Computed values

* Ti2Te3 (space group R-3c): r2SCAN+rVV10 magnitude of the spin contribution to the titanium magnetic moment in the presence of SOC 0.96 Bohr magnetons, total spin moment (SOC included) 2.03 μB per formula unit
* Sc8HfZr2 (space group C2/m): r²SCAN bulk elastic modulus 59 GPa
* Bi8La10O27 (space group P1, #1): r²SCAN average Bader volume of La 18.7 Å3, average Bader volume of Bi 26.3 Å3, average Bader volume of O 15.5 Å3
* Ca2RuAgN (space group P4/mmm): HSE calculated band gap 0.00 eV